DFT results

GGA-PBEsol run on hafnium carbide (Hf2C3) (Cmcm, No. 63), at the lattice parameters of Hf2B3 finished: optical reflectivity at a wavelength of 589 nm = 54.12 %, n(589 nm) = 3.548, extinction coefficient k at 589 nm = 3.201, n(193 nm) = 1.872, extinction coefficient k at 193 nm = 2.232
AM05 run on Cd6S2SeTe3 (Cm, No. 8), +2% biaxial strain in (001), no Poisson relaxation finished: CBM effective mass = 0.06 mₑ
PET-OMat-S (machine-learned potential) run on ordered Mg0.5Hg0.5Se (P-4m2, No. 115) finished: V/N = 28.8 Å³/atom
r²SCAN run on intermetallic Ag8In3Sn (R3m, No. 160) finished: electronic density of states near the Fermi level (within about 0.4 eV) = 0.326 states/eV per atom